Calculated properties

We ran r²SCAN on Li47MoO23N [Pm] and found that its net magnetization is 0.0 μB per atom.
When CuAu6In2 [P-62m] is calculated with GGA-PBEsol, the net magnetization is 0.0 μB per atom.